Computed values

Ba1 Ga1 Ge1 H1 (P3m1) | DFT (r2SCAN) | volume: 21.3 Å³ per atom